Calculated properties

tetracalcium phosphate (TTCP) was studied in DFT-r2SCAN, where its energy above the convex hull equals 0.0 meV atom⁻¹, its cohesion energy equals 5.86 eV per atom and its mass density equals 3.09 g/cm3. When Ca4O(PO4)2 (P21) is measured, the density is 3.05 g/cm³ (monoclinic).